Computed values

compound & symmetry & theory & transverse sound velocity v$_t$ of the polycrystalline aggregate [km s⁻¹] & θ$_D$ from the mean sound velocity [K] \\
\hline
K4H4TeSSe2 & Cm & DFT-PBEsol & 1.412 & 160.1 \\